Calculated properties

vdW-DF-cx predicts that Hg₃SeS₂ (C2) has a theoretical direct gap Eg^dir of 0.89 eV. DFT-PBEsol predicts that Cu₂MgGeTe₄ (I4̄2m) (remark: with PBEsol standing in) has an average ²⁵Mg isotropic shielding of 488.4 ppm. Boltzmann equation in PET-OMat, on a structure that the potential relaxed and DFT didn't gives NiSnBr₆ (P3̄1c) (temperature: 300) (remark: without scattering by spins) an average lattice thermal conductivity at 300 K from the Boltzmann transport equation with a machine-learned potential of 2.34 W/m-K, a largest eigenvalue of the κl tensor at 300 K (MLIP + BTE) of 3.46 W/m-K and a directionally averaged lattice thermal conductivity κL of the isotopically pure crystal at 300 K from the phonon BTE with an ML potential of 2.35 W/m-K. r²SCAN+rVV10 predicts that YSb₃Se₆ (P2₁/m) has a mass density of 5.56 g cm⁻³, a decomposition energy (negative if stable) of 12 meV/atom and a cohesive energy of 3.65 eV per atom. DFT (r2SCAN) gives VIrBe₄ (F4̄3m) a mass density of 8.05 g cm⁻³, a decomposition energy (negative if stable) of -37 meV/atom, a cohesive energy of 5.02 eV per atom and a total DOS at the Fermi energy of 0.48 per eV per atom. r²SCAN+rVV10 gives Ag₂HgGeTeSe₃ (P1) a heat of formation of -0.19 eV per atom. r²SCAN+rVV10 predicts that a Ra₂MgO₃(112) slab (Immm) has a surface formation energy of 0.34 J/m². derived from AMSET without the carriers' screening of phonons (r²SCAN's bands fitted to HSE06's, with spin-orbit coupling), and from the phonons' Boltzmann equation (r²SCAN+rVV10) predicts that K₂CuNbS₄ (Fddd) has a dimensionless figure of merit at 600 K, optimized over hole concentration, with the phonon thermal conductivity scaled from 300 K of 0.433. DFT (r2SCAN) gives a ZrWMo(103) slab (Imma) a surface formation energy of 2.90 J/m². HSE06, with r²SCAN's spin-orbit correction gives AgZn2AlTe4 (I-42m) a theoretical band gap energy Eg of the photodiode material of 1.77 eV. DFT (r2SCAN) predicts that BaC₆ (P6₃/mmc) has an absorption length at 30.4 nm (TDDFT) of 35.2 nm, an absorption length at 58.4 nm (TDDFT) of 5.5 nm, a 30.4 nm reflectivity calculated with time-dependent DFT of 1.27 % and a 58.4 nm reflectivity calculated with time-dependent DFT of 17.1 %. AMSET without the carriers' screening of phonons (r²SCAN's bands fitted to HSE06's, with spin-orbit coupling) predicts that CdZn3Te4 (P-43m) has a Seebeck coefficient calculated with AMSET at 900 K and an electron concentration of 10¹⁹ cm⁻³ of -185 μV K⁻¹, a polar optical phonon scattering rate of electrons in the pure crystal at 900 K of 81.1 per ps, a polar optical phonon (POP) fraction of intrinsic electron scattering at 900 K of 93 % and an electrical conductivity at an electron concentration of 10¹⁹ cm⁻³ and 900 K (AMSET) of 165 S/cm.